Calculated properties

Calculations on CaTlSCl (space group #160) with r²SCAN+rVV10 yield a layer height h from lowest to highest nucleus of 4.80 Å, a relaxation strain of the exfoliated layer of -0.3 %, a centre-to-centre layer separation in the crystal of 7.77 Å and a shortest interatomic distance between layers of 3.69 Å.
With r²SCAN+rVV10, we obtain for TaBS (space group #164) a layer height h from lowest to highest nucleus of 6.39 Å, a relaxation strain of the exfoliated layer of 0.0 %, a centre-to-centre layer separation in the crystal of 9.50 Å and a shortest interatomic distance between layers of 3.62 Å.
Calculations on AuP10 (space group #2) with r²SCAN+rVV10 yield a layer height h from lowest to highest nucleus of 7.86 Å, a centre-to-centre layer separation in the crystal of 9.70 Å and a shortest interatomic distance between layers of 3.12 Å.
With r²SCAN+rVV10, we obtain for BiV (space group #51) a layer height h from lowest to highest nucleus of 5.19 Å, a centre-to-centre layer separation in the crystal of 7.90 Å and a shortest interatomic distance between layers of 3.82 Å.
Calculations on ZrBr2 (space group #160) with r²SCAN+rVV10 yield a layer height h from lowest to highest nucleus of 3.66 Å, a relaxation strain of the exfoliated layer of 0.0 %, a centre-to-centre layer separation in the crystal of 6.88 Å and a shortest interatomic distance between layers of 3.82 Å.
Calculations on TaTeSe (space group #156) with r²SCAN+rVV10 yield a layer height h from lowest to highest nucleus of 3.42 Å, a relaxation strain of the exfoliated layer of 0.2 %, a centre-to-centre layer separation in the crystal of 6.61 Å and a shortest interatomic distance between layers of 3.80 Å.
Calculations on GeSi2H (space group #164) with r²SCAN+rVV10 yield a layer height h from lowest to highest nucleus of 10.16 Å, a relaxation strain of the exfoliated layer of 0.0 %, a centre-to-centre layer separation in the crystal of 11.33 Å and a shortest interatomic distance between layers of 2.54 Å.
Calculations on ZrPdTe2 (space group #156) with r²SCAN+rVV10 yield a layer height h from lowest to highest nucleus of 3.80 Å, a relaxation strain of the exfoliated layer of 0.0 %, a centre-to-centre layer separation in the crystal of 7.01 Å and a shortest interatomic distance between layers of 4.06 Å.